1. rebonded SB steps on clean Si(001)-(2×1), reaction PH3(g) → PH2* + H* (dissociative adsorption) at two neighbouring rebonded atoms at a step's foot (bare Si and bare Si), periodic surface cell, 4.73 nm²: HSE06-D3(BJ)//r2SCAN+rVV10 (remark: not checked against measurements; other bonds change too; the steps were kept buckled, though a level form with spins is lower in some methods) adsorption energy before reaction, E(adsorbed) − E(separated) -1.51 eV
2. amorphous SiO2 with an areal OH density of 4.1 groups/nm², reaction O-H* + SiH3(NMe2) → O-SiH3* + HNMe2 (first ligand exchange), periodic surface cell, 1.45 nm²: ωB97M-V//r2SCAN+rVV10 with a CCSD(T) cluster correction (remark: not checked against measurements; one patch of a glass that a learned potential made) adsorption energy before reaction, E(adsorbed) − E(separated) -0.79 eV, E_rxn (separated products vs. separated reactants) -0.62 eV, energy change from separated reactants to products still adsorbed on the surface -1.25 eV, desorption energy of the gaseous product 0.63 eV